Computed values

Ba6SrZr(BO3)6 in R-3, no. 148 by DFT (r2SCAN) → effective hole mass parallel to the ab plane 8.7 mₑ, hole effective mass along c 6.0 mₑ
KGdCoO3 in Cmcm, no. 63 by r2SCAN+U → hole eff. mass (a direction) 1.3 mₑ, hole effective mass along c 1.4 mₑ
Li2PrTbO2Se2 in P4mm, no. 99 by DFT (r2SCAN) → effective hole mass parallel to the ab plane 0.63 mₑ, hole effective mass along c 1.6 mₑ
KCaInCl6 in P-31c by r2SCAN+rVV10 → effective hole mass parallel to the ab plane 25 mₑ, hole effective mass along c 6.1 mₑ
ScB3O6 in C2 by DFT (r2SCAN) → hole effective mass along c 1.5 mₑ, mh* (∥ b) 3.2 mₑ, hole effective mass along a* 3.8 mₑ
PtF4 in P2_12_12_1, no. 19 by DFT (r2SCAN) → hole eff. mass (a direction) 6.9 mₑ, mh* (∥ b) 11 mₑ, hole effective mass along c 13 mₑ
Ba2SrUO6 in R-3, no. 148 by DFT (r2SCAN) → effective hole mass parallel to the ab plane 2.9 mₑ, hole effective mass along c 2.8 mₑ
CaCN2 in Pnma, no. 62 by DFT (r2SCAN) → hole effective mass along c 0.93 mₑ, mh* (∥ b) 0.95 mₑ
Li4Mn3Fe3Sb2O16 in P1, no. 1 by r2SCAN+U → hole mass 26° off the bc-plane normal 2.2 mₑ, hole mass mh at 19° off the b-axis 3.8 mₑ, hole effective mass mh* at 5° to the [1−1−1] axis 9.8 mₑ
NaSbBr4 in C2, no. 5 by r2SCAN+rVV10 → hole effective mass at 13° from the c* axis 1.2 mₑ, mh* (∥ b) 3.1 mₑ, effective mass of holes at 13° to the a-axis 4.6 mₑ
Bi2ZnTiO6 in Amm2, no. 38 by DFT (r2SCAN) → mh* (∥ b) 2.9 mₑ, hole eff. mass (a direction) 3.2 mₑ, hole effective mass along c 8.7 mₑ
MgNi4O5(O2)2 in P2/c, no. 13 by r2SCAN+U → hole effective mass at 16° from the c* axis 0.39 mₑ, effective mass of holes at 16° to the a-axis 3.1 mₑ, mh* (∥ b) 13 mₑ